Formula & Space group & System & Method & Work function [eV] \\
\hline
orthorhombic TaPt & Cmcm & (110) surface & DFT-PBE & 4.26 \\
orthorhombic LaRuB$_{2}$ & Pnma & (011) surface & DFT-PBE & 1.91 \\
orthorhombic WPt & Pmma & (011) surface & DFT-PBE & 4.87 \\
Zr$_{2}$PbC MAX phase & - & (10$\bar{1}$2) surface & r²SCAN+rVV10 & 3.41 \\